HSE06@PBE run on cubic ZnIn2S4 (Fd-3m), neutral S vacancy, 28-atom cell finished: calculated widest DOS gap near the Fermi level EF = 1.344 eV, calculated HOMO-LUMO gap = 1.344 eV; vs measured: undoped ZnIn2S4 (spinel, Fd-3m): band gap 2.4 eV (80 K, photoluminescence and resonant Raman)
DFT-r2SCAN run on Pd2Pt4Ge3 (Amm2) finished: near-Fermi-level density of states (DOS, window half-width ≈ 0.4 eV) = 0.213 states/eV per atom
PET-OMAD-S (machine-learned potential) run on SrHg (Pm-3m), (110) surface, 14.2 Å film finished: surface formation energy = 0.44 J m-2
DFT-PBEsol run on Cd5HgS6 (Cm), neutral Cd vacancy (site 3 of 5), 24-atom cell finished: calculated widest DOS gap near the Fermi level EF = 0.880 eV, calculated HOMO-LUMO gap = 0.000 eV